First-principles data

- Zr2VCo3 (space group R-3m), neutral V vacancy, 24-atom cell: PBEsol density of states within about 0.4 eV of the Fermi level 1.014 states/eV per atom